First-principles data

r2SCAN+U predicts that orthorhombic Rb₂Cr₂O(AsO₄)₂ (space group Pnma, no. 62) has an electron density of states mass of 3.2 m_e, an effective density of conduction states at 300 K of 1.4e+20 per cm³, a distance to the next conduction band of its spin of 0.00 eV, a distance to the conduction bottom of the other spin of 0.04 eV, a hole mass of 5.9 m_e and a hole density of states mass of 3.5 m_e.
r2SCAN predicts that hexagonal Ti₄AuAlC₂ (space group P-6m2, no. 187) has an absorption of a small sphere in water (400 to 700 nm) of 14 μm²/μm³ and an absorption of a small sphere in water (700 to 1350 nm) of 5.8 μm²/μm³.